First-principles data

1. MgAs4 [P21/c, monoclinic]: DFT (r2SCAN) elastic constant (C11) 78.9 GPa, elastic constant (C12) 36.2 GPa, elastic constant (C13) 29.5 GPa, elastic constant (C22) 81.3 GPa, elastic constant (C23) 30.5 GPa, elastic constant (C33) 101 GPa
2. CaMgB12 [P4/mmm]: r2SCAN + SOC valence spin splitting 0.00 meV, valence spin splitting coefficient α 0.00 eV Å, conduction spin splitting 0.00 meV, conduction spin splitting coefficient α 0.00 eV Å
3. Zn5Al [Cmmm]: DFT (r2SCAN) energy of formation 0.0 eV/atom
4. Au8ZnGe2 [C2/m]: DFT (r2SCAN) electrons per atom (filled shells, Ge 4p) 2.8, band centre from the Fermi level (filled shells, Ge 4p) -4.15 eV
5. NdCoSi2 [Cmcm, orthorhombic]: DFT (r2SCAN) (remark: metallic, and in good metals electrons carry most of the heat) electronic thermal conductivity by Wiedemann Franz at 300 K 21 W/(m K), bulk over shear modulus 1.87, longitudinal sound speed 5.85 km/s, transverse sound speed 3.27 km/s, mean sound speed 3.64 km/s, Debye temperature 420 K, minimum lattice thermal conductivity 1.0 W/(m K)
6. Ca2Pd3Au4 [Fmmm]: DFT (r2SCAN) field gradient Vzz (Ca) 1.38 ×10²¹ V/m², field gradient's asymmetry (Ca) 0.42, quadrupole coupling size (Ca) 1.37 MHz, highest NQR line (Ca) 0.287 MHz
7. La2O2Se [P63/mmc]: DFT (r2SCAN) electrons per atom (filled shells, La 5d) 1.3, band centre from the valence band top (filled shells, La 5d) -2.73 eV, electrons per atom (filled shells, La 4f) 0.2, band centre from the valence band top (filled shells, La 4f) -1.92 eV, electrons per atom (filled shells, O 2p) 4.7, band centre from the valence band top (filled shells, O 2p) -2.69 eV
8. RbSb(AsO4)2 [P-3]: r2SCAN shifted to the HSE06 gap refractive index at 589 nm (across c) 1.69, refractive index at 589 nm (along c) 1.75
9. LaRhSi2 [Cmcm, orthorhombic]: DFT (r2SCAN) mean interband ε2 from 800 to 2500 nm 24
10. Sr4CrRuO8 [Cmmm, orthorhombic]: r2SCAN+U hole mass (along a) 1.7 m_e, hole mass (along c) 2.3 m_e, hole mass (along b) 5.6 m_e
11. Nb6PtSb [Pm-3, cubic]: DFT (r2SCAN) nearest neighbours (Nb–Nb) 2.57 Å, nearest neighbours (Nb–Pt) 2.91 Å, nearest neighbours (Nb–Sb) 2.93 Å
12. Ta2Nb4Mo [P-1, triclinic]: DFT (r2SCAN) resistivity times mean free path along worst axis 6.57 ×10⁻¹⁶ Ω m²